| Compound | Space group | Case | Method | Remark | Result | measured |
|---|---|---|---|---|---|---|
| amorphous Ga-Zn mixed oxide with a molar Ga-to-Zn ratio of 5:1 | - | Ga atom (bonded to 5 O; 2.67 Å from the defect) at an O vacancy holding one H (charge -1; as H on metal; the missing O was bonded to 3 Ga; nearest metals Ga at 1.5 Å, Ga at 1.7 Å, Ga at 2.1 Å, Ga at 3.2 Å and Ga at 3.4 Å) | HSE06 on r²SCAN geometries | such values missed their lab check; a learned potential made the glass; metals trap two of the electrons, and in HSE06 such forms are almost never as stable as charge +1 | quadrupole coupling C_Q of ⁷¹Ga 13.3 MHz | - |
| the gas-phase dissociative electron attachment e⁻ + Zr(OMe)4(NH3) → Zr(OMe)4⁻ + NH3 | - | - | B2GP-PLYP-D3(BJ)//ωB97X-D3(BJ) | not checked against measurements | thermochemical threshold energy at 0 K 1.16 eV | - |
| a-SiCN:H (39 at.% H, Si36N22C28H54) | - | reaction Si-C + HF → Si-F + H-C of one molecule with one Si-C bond, one representative 1.85 Å bond forming angles of 106°, 110° and 116° at C, with 1 H, 1 N and 2 C substituents on the attacked Si and 1 H and 3 Si on the leaving C | rev-vdW-DF2 on r²SCAN+rVV10 geometries | barely checked against measurements; the glass is a bond-switching model; probably about 0.2 eV too low, to judge by coupled cluster on molecules | transition-state energy (relative to the free gas and the empty glass) 1.74 eV; activation barrier (from the molecule's lowest state beside the bond) 2.40 eV | - |
| gaseous HfF4(OH2) | - | name: aquatetrafluorohafnium | ωB97M-V//ωB97X-D3(BJ) | - | change in the anion's energy on relaxing from the neutral's geometry (the anion is in loosely held pieces) -0.04 eV | - |
| short-circuited RuAl(110)/Hf0.5Zr0.5O2(001)/RuAl(110) capacitor with a ferroelectric Pca2_1 film | - | 8 cation planes thick, ordered alloy, CsCl-type RuAl strained to fit the film, abrupt single-domain model, polarization counted from cubic fluorite, polarized from bottom to top, with one O moved from the film's outermost layer into the electrode at the bottom interface, one per 79 Å², neutral cell | PBEsol on r²SCAN+rVV10 geometries | not checked against measurements; an unfinished lab check has two electrodes in the wrong order | energy to move that O into the electrode 2.37 eV | - |
| CH2C(CH)CH2(ads) → CH2C(C)CH2(ads) + H(ads) on the Ru(0001) surface | - | - | optB88-vdW//rev-vdW-DF2 | not checked against measurements | reaction energy (each species adsorbed separately) -0.29 eV | - |
| C | Fd-3m, No. 227 | isobaric, 4 GPa hydrostatic pressure | PBEsol | - | lattice constant a 3.544 Å | C (cubic (diamond), Fd-3m) at ambient pressure: a = 3.568 Å |
| bare (110) face of tungsten | - | reaction Mo(NtBu)2(NMe2)2 → Mo(NtBu)2(NMe2)* + NMe2* (Mo(NtBu)2(NMe2)2 = bis(tert-butylimido)bis(dimethylamido)molybdenum) at a full inhibitor layer of butanal (bound by butanal → C4H7O* + ½ H2; 4.0 per nm²), less one molecule per cell,, simulation cell cross-section 1.48 nm² | rev-vdW-DF2//r²SCAN+rVV10 | not checked against measurements; the inhibitors move aside, over an unknown barrier | transition-state energy (relative to the separated reactants) 1.15 eV; activation barrier (from the adsorbed state) 2.03 eV; shift of the transition-state energy by the inhibitor (inhibited less uninhibited surface, each at its best site) 5.90 eV; reaction energy (from the separated reactants to the adsorbed products) -0.21 eV | - |
| aqueous conversion of [WO(OH)2(H2O)3]⁺ (distorted octahedral, doublet) to [WO(OH)2(H2O)2]⁺ (square pyramidal, doublet) | - | balancing H2O in the liquid state | ωB97M-V/SMD//B3LYP-D4 with no outer waters | not checked against measurements | standard Gibbs energy change at 25 °C 10.9 kJ/mol | - |
| a-Al2O3 (7.2 OH/nm²) | - | reaction Mo(cht)(CO)3 → Mo(cht)(CO)2* + CO (Mo(cht)(CO)3 = tricarbonyl(cycloheptatriene)molybdenum) at a full inhibitor layer of ethanol (bound by EtOH + OH* → C2H5O* + H2O; 5.4 per nm²), less one molecule per cell,, simulation cell cross-section 1.11 nm² | ωB97M-V//r²SCAN+rVV10 | not checked against measurements; a spectator ligand has slipped on or left its metal; one patch of a glass that a learned potential made; the slab has a lower form | reaction energy (from the separated reactants to the adsorbed products) 1.22 eV | - |
| Hf(NEt2)4 adsorbed on TiN(111), with a full layer of NH in the places of the next N | - | coverage 0.68 × 10¹⁴ cm⁻², molecular state | r²SCAN+rVV10 | not checked against measurements; an idealized termination | adsorption energy (negative if bound) -1.09 eV | - |
| a-Ta2O5 (4.7 OH/nm²) | - | MoOF4 adsorbed, simulation cell cross-section 1.27 nm² | transition-state theory on optB88-vdW//r²SCAN+rVV10 | not checked against measurements; includes a surface proton's move; one patch of a glass that a learned potential made; the slab has a lower form | Arrhenius activation energy of molecular desorption (250 °C) 1.63 eV; log10 of the rate constant of molecular desorption in s⁻¹ (150 °C) -1.1; log10 of the rate constant of molecular desorption in s⁻¹ (250 °C) 2.6; log10 of the rate constant of molecular desorption in s⁻¹ (350 °C) 5.1; log10 of the rate constant of molecular desorption in s⁻¹ (450 °C) 6.9 | - |